## PSU (#129), Sb incorporated on the S sublattice, dopant: Sb, 25%
DFT (PBEsol) results
density of states within about 0.4 eV of the Fermi level: 1.784 states/eV per atom
spin polarisation near the Fermi level: 64.06 %
net spin moment of the cell: 7.025 μB
largest spin moment on one atom: 1.797 μB

## cadmium zinc telluride (Cd3ZnTe4) (#8)
DFT (r2SCAN) results
electron effective mass: 0.11 m_e

## Ti4CrGa3 (I4/mmm), (100) surface, 4.3 Å film
DFT (PBEsol) results
surface energy: 1.85 J/m2

## ZnO (P3m1), Ag substituting for Zn, 1 in 18
DFT (r2SCAN) results
net spin moment of the cell: 1 μB
largest spin moment on one atom: 0.266 μB

## Hf3Zr6N (Cmc21), (110) surface, 8.3 Å film
hybrid DFT (HSE06) results
calculated band gap: 0.00 eV

## (100)-oriented SSe4Sn5 surface (#12), 12.1-Å-thick slab
PET-MAD-S 1.6 (machine-learned potential) results
remark: doubtful: the cell, or its vacuum, may be too small for this result
surface energy: 0.14 J/m2

## Ba-Pd-Ga compound Ba3Pd2Ga2 (#71)
hybrid DFT (HSE06) results
calculated band gap: 0.00 eV

## lithium yttrium arsenide (Li3YAs2) (#164), (10-10) facet, 10.9-Å-thick slab
DFT (PBEsol) results
ionization potential: 3.83 eV

## WSTe, Bi substituting for Te in a sheet, 1 in 12
hybrid DFT (HSE06) results
remark: doubtful: it includes the strain energy of another functional's geometry
substitution energy: 1.67 eV

## In3GaTeSe3 (Cm), Br substituting for Te (next to 3 In), 1 in 6
PET-OMat-S+D3(BJ) (machine-learned potential) results
substitution energy: -0.73 eV

## HfO8SiTi2 (#3), neutral vacancy on the Ti sublattice (site 2 of 2), 24-atom supercell
DFT (PBEsol) results
calculated widest gap near the Fermi level: 2.055 eV
calculated gap between filled and empty levels: 0.028 eV

## cesium copper cadmium selenide (CsCuCdSe2) (#67), I incorporated on the Se sublattice, substituted fraction x = 1/12
DFT (PBEsol) results
remark: doubtful: the moment doesn't fit the electron count, so bands are partly filled on this k-mesh
net spin moment of the cell: 0.667 μB
largest spin moment on one atom: 0.077 μB

## Ag3O4 (P21/c), (010) surface, 4.6 Å film
DFT (PBEsol) results
surface energy: 1.04 J/m2

## HgS2SeZn2 (#160)
MACE-MPA-0 (machine-learned potential) results
volume: 23.4 Å³/atom

## FHZr2 (#115)
DFT (r2SCAN) results
density of states within about 0.4 eV of the Fermi level: 0.462 states/eV per atom

## hafnium gold gallium nitride (Hf4AuGaN2) (#187), Fe incorporated on the Ga sublattice, substituted fraction x = 1/4
r²SCAN+rVV10 results
remark: doubtful
substitution energy: 1.88 eV